Calculated properties

According to r2SCAN with a full core hole, an O atom (neighbours Zn at 1.91 Å (which has 4 O), Zn at 1.92 Å (4 O), Zn at 1.99 Å (5 O), Zn at 2.05 Å (4 O)) in amorphous Ga-Zn-O with Ga:Zn = 1:5 (non-defective cell, melt-quench realization 6, spectrum broadened by 1 eV, photon energies calibrated using the experimental ZnO peak) (remark: not checked against measurements; a learned potential made the glass) has an O K-edge absorption cross section at the 1st of 3 peaks of 0.95 Mb, an O K-edge absorption cross section at the 2nd of 3 peaks of 0.65 Mb and an O K-edge XANES intensity at the top of peak 3 of 3 (as a cross section) of 0.51 Mb.

According to r2SCAN with a full core hole, an O atom (neighbours Ga at 1.84 Å (which has 4 O), Ga at 2.05 Å (5 O), In at 2.21 Å (6 O), In at 2.43 Å (6 O); 2.68 Å from the defect) at an O vacancy (charge 0; the missing O was bonded to 1 In and 2 Ga; nearest metals Ga at 1.5 Å, In at 2.1 Å, Ga at 2.1 Å, In at 3.0 Å and In at 3.5 Å) in amorphous In-Ga-O with In:Ga = 2:1 (broadening of 1 eV, energy axis shifted so the ZnO peak matches experiment) (remark: not checked against measurements; a learned potential made the glass) has an O K-edge absorption cross section at the 1st of 2 peaks of 1.21 Mb and an O K-edge absorption cross section at the 2nd of 2 peaks of 0.69 Mb.